B1 Ni1 W1 [#62]
functional: PBEsol
density: 13.82 g/cm³
states at Fermi level: 0.57 per eV per atom

PbAlSbO6 [P312]
functional: r²SCAN+rVV10
density: 6.57 g/cm³
energy above competing phases: 264 meV/atom
cohesive energy: 4.64 eV/atom

F5 Ni1 Sb1 [#15]
functional: r²SCAN+U
density: 4.58 g/cm³
energy above competing phases: 80 meV/atom

Ge4 In1 N7 Sr1 [#159], spin polarisation off
functional: r2SCAN
density: 5.94 g/cm³
cohesive energy: 4.44 eV/atom

Ta8 Zn3 [#12]
functional: r2SCAN
density: 14.52 g/cm³
energy above competing phases: 101 meV/atom
cohesive energy: 6.17 eV/atom
states at Fermi level: 1.03 per eV per atom

Cu1 Pd2 Ta1 [#59]
functional: r2SCAN
density: 13.05 g/cm³
energy above competing phases: 22 meV/atom
cohesive energy: 5.33 eV/atom
states at Fermi level: 0.48 per eV per atom

anti-NiAs-type NbN
functional: r2SCAN
density: 8.33 g/cm³
cohesive energy: 6.92 eV/atom
states at Fermi level: 0.172 per eV per atom
measured: NbN (phase not stated): cohesive energy 7.51 eV per atom; NbN (δ, cubic, B1 (rock-salt), Fm-3m): density 8.47 g/cm³ (calculated from X-ray lattice constants)

Cs2 S3 Y2 [#166]
functional: rev-vdW-DF2
density: 4.00 g/cm³
energy above competing phases: 49 meV/atom
states at Fermi level: 0.40 per eV per atom

Co3 Ni2 Pt1 [#5]
functional: r2SCAN
density: 11.70 g/cm³
energy above competing phases: 50 meV/atom
cohesive energy: 4.90 eV/atom
states at Fermi level: 0.82 per eV per atom

Ca1 Mn1 O5 Si1 [#15]
functional: r2SCAN
density: 3.90 g/cm³
energy above competing phases: 2 meV/atom
cohesive energy: 5.83 eV/atom

Fe2 Mo1 O12 W2 [#15]
functional: r²SCAN+U
density: 4.26 g/cm³
energy above competing phases: 30 meV/atom

HgSi2O4 [F-43m]
functional: r2SCAN
density: 5.07 g/cm³
cohesive energy: 5.45 eV/atom